Simulation summary

| Crystal | Space group | Method | Magnetic moment per atom [μB per atom] |
|---|---|---|---|
| Cs₃Na₂GeAs₃ | C2/m | rev-vdW-DF2 | 0.00 |
| LiAl(CO₃)₂ | R3̄ | r²SCAN+rVV10 | 0.00 |